{"compound": "BaS₂ (barium disulfide)", "space_group": "C2/c", "method": "PBE", "electron effective mass m* [m_0]": 0.37}
{"compound": "ordered Cd₀.₂₅Mg₀.₇₅S₀.₅Se₀.₅", "space_group": "Cmm2", "method": "PBEsol", "electron effective mass m* [m_0]": 0.20}
{"compound": "YBiGa₂O₆ (yttrium bismuth gallium oxide)", "space_group": "R3", "method": "r2SCAN", "electron effective mass m* [m_0]": 0.64}
{"compound": "ordered Cd₀.₅Mg₀.₅Cl₂", "space_group": "C2/m", "system": "free-standing 2D crystal, 5-layer slab", "method": "PBE+D3(BJ)", "electron effective mass m* [m_0]": 0.41}
{"compound": "ordered CdSe₀.₂₅S₀.₇₅", "space_group": "P4̄3m", "method": "r2SCAN", "electron effective mass m* [m_0]": 0.13}
{"compound": "Al₇P₃Sb₄", "space_group": "C2", "method": "PBE+D3", "remark": "doubtful", "electron effective mass m* [m_0]": 0.34}
{"compound": "HgZn2Te3", "space_group": "P3m1", "method": "GLLB-SC", "electron effective mass m* [m_0]": 0.05}
{"compound": "ordered Zn₀.₅Cd₀.₅SeO₃", "space_group": "P2₁/c", "method": "PBE+D3", "electron effective mass m* [m_0]": 0.66}
{"compound": "ordered Al₀.₁₂₅In₀.₁₂₅Ga₀.₇₅As", "space_group": "I4̄2m", "method": "PBEsol", "electron effective mass m* [m_0]": 0.04}
{"compound": "Sn₃Se₂S₄", "space_group": "P1̄", "system": "free-standing 2D crystal, 1-layer slab", "method": "PBEsol+D3", "remark": "doubtful", "electron effective mass m* [m_0]": 0.34}
{"compound": "SnGe₂Si₃C₆", "space_group": "P6̄2m", "method": "GFN1-xTB (tight binding)", "electron effective mass m* [m_0]": 0.61}
{"compound": "Ti4PdPt3Sn4", "space_group": "P-43m", "method": "r2SCAN", "electron effective mass m* [m_0]": 1.26}